DFT results

The etch step (*Si)2(*SiH)Si(OCH3) + HF(g) → (*Si)2SiF(OCH3) + *SiH2 (HF breaking the Si-Si dimer bond) on H-terminated Si(100)-(2×1) (one H per dimer atom) (1.18 nm² surface cell) was studied in transition-state theory on HSE06-D3(BJ)//r2SCAN+rVV10 with a ωB97M-V cluster correction (remark: r2SCAN+rVV10 missed its lab check on barriers), where its log10 of the rate of passage through the TS in s⁻¹ per free site from the gas-phase reactant at 1 Torr and 25 °C equals -18.3, its log10 of the rate of passage through the TS in s⁻¹ per free site from the gas-phase reactant at 1 Torr and 250 °C equals -9.1, its log10 of the rate of passage through the TS in s⁻¹ per free site from the gas-phase reactant at 1 Torr and 600 °C equals -4.1, its log10 of the forward rate constant (s⁻¹) at 25 °C, starting from the adsorbed reactant equals -15.1, its log10 of the forward rate constant (s⁻¹) at 250 °C, starting from the adsorbed reactant equals -3.2 and its log10 of the forward rate constant (s⁻¹) at 600 °C, starting from the adsorbed reactant equals 3.2.
Within transition-state theory on HSE06-D3(BJ)//r2SCAN+rVV10, the etch step (*O)SiF3 + H2S(g) → *OH + SiF3(SH)(g) (H2S breaking the last Si-O back bond; once the site has reacted with 2 HF) on amorphous SiO2 with 4.1 OH per nm² (at the Si that starts bonded to F at 1.56, F at 1.57, F at 1.57 and O at 1.60 Å, whose 1.60 Å bond breaks, 1.45 nm² cell) (remark: r2SCAN+rVV10 missed its lab check on barriers; one patch of a glass that a learned potential made; one site of one small amorphous model; the surface is metastable, as it has a lower form) is found to have a log10 of the rate of passage through the TS in s⁻¹ per free site from the gas-phase reactant at 1 Torr and 25 °C of -17.2, a log10 of the rate of passage through the TS in s⁻¹ per free site from the gas-phase reactant at 1 Torr and 250 °C of -9.0, a log10 of the rate of passage through the TS in s⁻¹ per free site from the gas-phase reactant at 1 Torr and 600 °C of -4.5, a log10 of the forward rate constant (s⁻¹) at 25 °C, starting from the adsorbed reactant of -14.2, a log10 of the forward rate constant (s⁻¹) at 250 °C, starting from the adsorbed reactant of -3.3 and a log10 of the forward rate constant (s⁻¹) at 600 °C, starting from the adsorbed reactant of 2.5.